PBEsol ΔSCF on r2SCAN+rVV10 geometries gives a Cl atom (bonded to Si, and to Ru of the surface; one of 3 alike) of intact adsorbed SiHCl3 on clean Ru(0001) (coverage 0.99 per nm²) (remark: its lab check passed, but had no case like this; at best metastable, as a reacted form is lower) a Cl 2p3/2 binding energy (referenced to the Fermi level, calibrated to one measured line) of 200.58 eV.